{"formula": "PtCu5", "sg": "Pmmm, no. 47", "xc": "PET-OMat-S (machine-learned potential)", "polycrystalline shear modulus in the Voigt-Reuss-Hill approximation [GPa]": 49.83, "E_Hill [GPa]": 135.1}
{"formula": "ordered ZnS0.8Se0.2", "sg": "Imm2, no. 44", "xc": "TPSS", "me* [m_0]": 0.16}